Computed values

- Cd4ZnSe5 (R3m): r2SCAN and r2SCAN+rVV10 total (electronic + ionic) dielectric constant 9.9
- KAs4O6I (P6/mmm): r2SCAN and r2SCAN+rVV10 total (electronic + ionic) dielectric constant 10.1
- orthorhombic AgRbSe3U (Cmcm): r2SCAN+rVV10 and HSE06 total (electronic + ionic) dielectric constant 11.4
- orthorhombic Ba3O7Ti2 (Fmm2): DFT (r2SCAN) total (electronic + ionic) dielectric constant 35.7